Computed values

DFT-r2SCAN run on tetragonal BeCu2SiS4 (I-42m), Cu-site Co (Co_{Cu}), 1 in 10 finished: net spin moment of the cell = 2 μB, largest spin moment on one atom = 1.741 μB
r²SCAN+SOC run on tetragonal ZrIr5P (P4/mmm), Zr-site Na (Na_{Zr}), 1 in 4 finished: substitution energy = 5.68 eV